Computed values

## amorphous InGaZnO4, Zn atom (neighbours O at 2.04, 2.07, 2.08 and 2.11 Å; H at 1.71 Å; nearest metal Zn at 2.66 Å; 1.71 Å from the defect) at interstitial H (charge -1; as H on metal; nearest metals Zn at 1.7 Å, In at 1.9 Å, Zn at 2.4 Å, In at 3.1 Å and Ga at 3.5 Å)
r²SCAN results
remark: not checked against measurements; a learned potential made the glass; usually not the lowest form at this charge; without the cell's charged background, about 0.2 eV higher per unit of positive charge; with the core hole its sign may differ
Zn 1s binding energy shift in the initial-state approximation, relative to the Zn mean in the pristine film: 0.14 eV
initial-state Zn 1s core-level binding energy shift relative to the same atom in the defect-free structure: -0.32 eV